Calculated properties

* clean Si(001)-(2×1) surface, band of the twist of SiH2 bonded to two Si (mixed with the wag of SiH2 bonded to two Si; one mode per cell) at the reacting site after the step Si2H6(g) → Si2H5* + H* (at the two atoms of one dimer (bare Si and bare Si)), 2.4 nm² per periodic cell: rev-vdW-DF2 (remark: not checked against measurements; the product may have lower forms) out-of-plane IR intensity per cell 0.1 km/mol
* thermal atomic layer deposition of MoSi<sub>2</sub> on the Si-terminated (10-11) surface of hexagonal MoSi<sub>2</sub> using sequential Mo(PF<sub>3</sub>)<sub>6</sub>, SiHCl<sub>3</sub> and H<sub>2</sub> pulses, doses: 10 Pa for 2 s then 100 Pa for 10 s then 100 Pa for 10 s, with 5 s purges: a mean-field microkinetic model on optB88-vdW//rev-vdW-DF2 (worse than guessing on published processes) (remark: this model missed its lab check; some by-products' volatility is assumed; no growth of MoSi2; that may be false, as this functional puts deposition too far uphill) net Mo GPC at 100 °C 0.00 atoms/nm², net Si GPC at 100 °C 0.00 atoms/nm², net Mo GPC at 200 °C 0.00 atoms/nm², net Si GPC at 200 °C 0.00 atoms/nm², net Mo GPC at 400 °C 0.00 atoms/nm², net Si GPC at 400 °C 0.00 atoms/nm²